Computed values

compound & symmetry & system & theory & remark & defect formation energy [eV] \\
\hline
Ta2Nb3C2N3 & P3m1, No. 156 & neutral vacancy on the nitrogen sublattice (V(N)) (site 2 of 3), vs. pure elements, 40 atoms/cell & HSE06 & doubtful: it includes the strain energy of another functional's geometry & 3.8 \\